Computed values

α-CTa<sub>2</sub>, +2.25% [1-100]/[0001] shear strain by DFT (PBEsol) → spectral reflectance at 589 nm 47.34 %, refractive index at 589 nm 3.408, Im(ñ) at 589 nm 2.541, refractive index at 193 nm 2.151, Im(ñ) at 193 nm 2.067
As<sub>3</sub>SbSi<sub>2</sub>Zn<sub>2</sub> [No. 5] by DFT (PBEsol) → E<sub>f</sub> -0.09 eV per atom
PbSiC3 [R3m], on the lattice of GeSiC3 by rSCAN → DOS near E<sub>F</sub> (about ±0.2 eV) 0.168 states/eV per atom
Ag<sub>2</sub>CaPbSSe<sub>3</sub> [No. 1], at 1.5 GPa by hybrid DFT (HSE06) → theoretical bandgap 0.00 eV
S<sub>5</sub>V<sub>2</sub> [No. 59] by r2SCAN+D3(BJ) → E<sub>f</sub> -0.66 eV per atom
BiNb<sub>2</sub>O<sub>6</sub> [No. 12] by DFT (r2SCAN) → average volume per atom 14.3 Å^3/atom
C<sub>2</sub>N<sub>2</sub>Se<sub>2</sub>Zn [No. 14] by r2SCAN+D3(BJ) → directional harmonic mean hole mass ⟨1/m<sub>h</sub>*⟩⁻¹ 1.607 m0
PbH3Br [Cmc21] by rVV10 → shear modulus (VRH average) 3.98 GPa, isotropic Young's modulus in the Voigt–Reuss–Hill (VRH) scheme 10.89 GPa, Voigt-Reuss-Hill Poisson ratio ν<sub>VRH</sub> 0.370
Cr2B [I4/mcm], -2% biaxial strain in the (001) plane by WC → DOS near E<sub>F</sub> (about ±0.2 eV) 0.823 states/eV per atom
Co<sub>4</sub>Pd<sub>3</sub>Pt [No. 139] by PET-OMat-S (machine-learned potential) → wavenumber of the lowest-lying optical phonon at the Brillouin zone centre (negative if imaginary) 94.40 1/cm
Ga<sub>2</sub>MgS<sub>4</sub> [No. 160] by SevenNet-0 (machine-learned potential) → bulk modulus 71 GPa
Ba2IrPtO6 [P-3m1] by MACE-MPA-0 (machine-learned potential) → E<sub>f</sub> -1.66 eV per atom